La2Zn4Ga3Sn (P-4m2) | r²SCAN | elastic tensor component C44: 31.8 GPa
Ge(SeO3)2 (P21/c), arsenic-on-germanium substitution (As_{Ge}), optimal growth conditions for forming the defect | r²SCAN with HSE06 band edges | formation energy for EF in the middle of the band gap: 0.38 eV